Simulation summary

With r2SCAN meta-GGA, we obtain for the (1 1 0) facet of Sc5Co4Pd (#123) (6.5 Å thick layer) a DOS within ~0.2 eV of E_F of 0.848 states/eV per atom. With optB88-vdW, we obtain for the (10-10) surface of PtAgBi2 (P-3m1) (3.8 Å film) a DOS within ~0.2 eV of E_F of 0.282 states/eV per atom. Calculations on Ti3Te2 (#139) with r²SCAN+rVV10 yield a DOS within ~0.2 eV of E_F of 0.744 states/eV per atom. Calculations on a thin (100)-oriented layer of YZrGe (thickness ≈ 8 Å, indices referred to the ordered cell, La substituted for the outermost Y) with HSE06 hybrid DFT yield a DOS within ~0.2 eV of E_F of 0.709 states/eV per atom. With vdW-DF-C09, we obtain for the (11-20) facet of Ca4La (#166) (5.7 Å thick layer) a DOS within ~0.2 eV of E_F of 1.188 states/eV per atom. With HSE06 hybrid DFT, we obtain for the (1 0 0) facet of Ti6Ni2N (#12) (5.0 Å thick layer) (remark: doubtful: the k-mesh, or the interpolation on it, may be too coarse) a DOS within ~0.2 eV of E_F of 0.805 states/eV per atom. Calculations on the (1 1 0) facet of Pd2AgGa (#123) (6.2 Å thick layer) with DFT-LDA (remark: doubtful) yield a DOS within ~0.2 eV of E_F of 0.272 states/eV per atom. Calculations on a two-dimensional structure of Si2Te (#63) (2 ML) with r²SCAN+rVV10 yield a DOS within ~0.2 eV of E_F of 0.071 states/eV per atom. With HSE03, we obtain for the (0 0 1) facet of Ti2TaSi6 (#21) (13.1 Å thick layer) a DOS within ~0.2 eV of E_F of 0.438 states/eV per atom. Calculations on the (10-10) facet of Mg3RhCu2In3 (#189) (19.7 Å thick layer) with r2SCAN meta-GGA yield a DOS within ~0.2 eV of E_F of 0.347 states/eV per atom. With r2SCAN meta-GGA, we obtain for the (0 1 0) facet of Hf3BSe3 (#11) (3.6 Å thick layer) a DOS within ~0.2 eV of E_F of 0.313 states/eV per atom. Calculations on CaAuIn2 (#63) with r2SCAN meta-GGA (remark: doubtful) yield a DOS within ~0.2 eV of E_F of 0.308 states/eV per atom. With rev-vdW-DF2, we obtain for the (0 0 1) facet of PtSeTe (#11) (13.6 Å thick layer) (remark: doubtful) a DOS within ~0.2 eV of E_F of 0.371 states/eV per atom. With r2SCAN meta-GGA, we obtain for TaVN (#156) a DOS within ~0.2 eV of E_F of 0.490 states/eV per atom and an average Fermi velocity of 4.711 10⁵ m/s. Calculations on the (0001) surface of MnFe4 (R-3m) (8.0 Å film) with DFT (PBEsol) yield a DOS within ~0.2 eV of E_F of 1.248 states/eV per atom, a spin polarisation in the vicinity of the Fermi level of 25.52 % and a max. atomic spin moment m_s of 2.651 μB. With r²SCAN+SOC, we obtain for the (1 1 0) facet of AuCu2Zn (#25) (10.8 Å thick layer) a DOS within ~0.2 eV of E_F of 0.337 states/eV per atom.